At the SCAN+rVV10 level, Ni3PdIn8 (Pm-3m) shows a mixing energy relative to PdIn$_{2}$ and NiIn$_{2}$ in the Fm$\bar{3}$m structure of 3.687 meV atom⁻¹.